Computed values

## Pd2Si (palladium silicide) (P-62m, #189), Cu impurity, rich limits set by the pure elements or spontaneous vacancies, ignoring other compounds
RPBE on r2SCAN geometries results
remark: the same calculation in r2SCAN missed its lab check
activation energy for Pd-vacancy-mediated diffusion at equilibrium under Pd-rich conditions, referenced to the most stable site: 3.60 eV
equilibrium activation energy Q for diffusion via Pd vacancies in the Si-rich limit, measured from its lowest-energy site: 1.23 eV